Computed values

* La₂TiZnAs₂O₂ [P4̄m2], -0.75% uniaxial deformation along [100]: GGA-PBEsol theoretical band gap 0.0 eV
* FeNi6Ge [P4/mmm], -0.8% uniaxial strain along [001]: PBEsol+DMFT largest lasting moment of a d shell in the paramagnet 2.567 μB, largest instantaneous moment of a d shell 2.782 μB
* Cu4SrCS [P-6m2]: GGA-PBEsol volume 17 Å³ per atom
* WTlCl₆ [F4̄3m]: GGA-PBEsol Poisson's ratio (Hill average) 0.338, longitudinal speed of sound in a polycrystal 2.077 km/s, transverse speed of sound in a polycrystal 1.029 km/s, elastic Debye temperature 113.1 K